Simulation summary

amorphous InGaZnO4 of low density (5.24 g/cm³), Zn atom (bonded to 4 O at 1.88 to 1.98 Å), defect-free, quenched sample 4 by HSE06 on r²SCAN geometries (remark: such values missed their lab check; a learned potential made the glass) → nuclear quadrupole coupling constant C_Q of ⁶⁷Zn 19.8 MHz